First-principles data

anisotropic Eliashberg theory in r²SCAN run on rhombohedral Zn7Ta6 (R-3m, #166) finished: superconducting temperature by anisotropic Eliashberg theory in r2SCAN = 0.0 K
r²SCAN+U run on Mn5VO8 (C2/m) finished: net magnetic moment = 0.29 μB/atom
hybrid DFT (HSE06) run on monoclinic MgTe3O8 (C2/c, #15) finished: formation energy = -1.22 eV/atom
BEEF-vdW run on GaMo2C MAX phase (P6_3/mmc, #194), compare: mixture finished: formation energy in BEEF-vdW = -0.102 eV per atom, spread of the formation energy over BEEF-vdW's ensemble = 0.127 eV per atom, spread of the energy above the mixture of its competing phases = 29 meV per atom, share of the ensemble in which it lies below the mixture of its competing phases = 38 %
r²SCAN+rVV10 run on hexagonal AlZn7 (P-6m2, #187) finished: volume = 14.5 Å³/atom
derived from AMSET without the carriers' screening of phonons (r²SCAN's bands fitted to HSE06's, with spin-orbit coupling), and from the phonons' Boltzmann equation (r²SCAN) run on tetragonal GaInAg2S4 (I-4, #82) finished: peak figure of merit with electrons at 600 K for the lattice scaled from 300 K = 0.489
hybrid DFT (HSE06) run on chalcopyrite CuAlSe2 (I-42d) finished: calculated band gap = 2.33 eV; vs observed: band gap = 2.6 eV
DFT (r2SCAN) run on monoclinic NpCuS2 (P2_1/c, #14) finished: formation energy = -1.47 eV/atom
DFT (r2SCAN) run on rhombohedral CdK4As2(10-17) (R-3m, #166) (remark: perhaps lowered by a distortion) finished: surface energy = 0.26 J/m2
perturbation theory (r²SCAN) run on K4U5O15(TeO3)2 (P-1) finished: electronic permittivity, as AMSET was given it = 3.7
hybrid DFT (HSE06) run on Mg4Nb2O9 (P-3c1) finished: calculated band gap = 5.28 eV
DFT (r2SCAN) run on cubic Cd23Th6(311) (Fm-3m, #225) finished: surface energy = 0.97 J/m2